compound, symmetry, case, theory, HSE06 migration barrier of interstitial H along the lowest-energy path [eV]
rock-salt CaO, Fm-3m, -, "a search for hops corrected in HSE06 (with a learned potential, which alone relaxed some or all structures)", 0.648
Hf₂MoO₆ (hafnium molybdenum oxide), P1̄, -, "a search for hops corrected in HSE06 (with a learned potential, which alone relaxed some or all structures)", 0.947
YVO4, I41/amd, "ion: H, by: interstitial, directions: 1", "a search for hops corrected in HSE06 (with a learned potential, which alone relaxed some or all structures)", 0.374
pyrochlore Nd₂Sn₂O₇, -, "ion: H, by: interstitial, directions: 1", "a search for hops corrected in HSE06 (with a learned potential, which alone relaxed some or all structures)", 0.663
NaLuTi₂O₆ (sodium lutetium titanium oxide), Pmc2₁, "ion: H, by: interstitial, directions: 1", "a search for hops corrected in HSE06 (with a learned potential, which alone relaxed some or all structures)", 0.492
inverse spinel Zn₂SnO₄, Imma, -, "a search for hops corrected in HSE06 (with a learned potential, which alone relaxed some or all structures)", 0.214
orthorhombic CaZrO₃, Pnma, -, "HSE06 (on a learned potential's structures, which DFT didn't relax again where its forces were small, with any size correction from that potential's own relaxations, and in HSE06's lattice)", 0.461
2H-BaMnO3, P63/mmc, -, "HSE06 (on a learned potential's structures, which DFT didn't relax again where its forces were small, with any size correction from that potential's own relaxations, and in HSE06's lattice)", 1.021